Q: What does DFT (PBEsol) give for NbSe [P$\bar{6}$m2]?
A: The DOS within ~0.4 eV of E$_F$ is 0.661 states/eV per atom, the Voigt–Reuss–Hill shear modulus is 87.20 GPa, the Young's modulus (Voigt–Reuss–Hill average) is 222.8 GPa, the c$_{11}$ is 241.3 GPa, the c$_{12}$ is 101.0 GPa and the c$_{13}$ is 130.4 GPa.

Q: What does SevenNet-0 (machine-learned potential) give for Mg$_2$Pd$_3$Sn$_3$ [P6$_3$/mcm]?
A: The E$_{form}$ is -0.53 eV atom⁻¹.